* tetragonal Mg2PbSiSb4 in I-4, tetragonal, under biaxial strain of -1.6% in the (001) plane: HSE computed bandgap 0.60 eV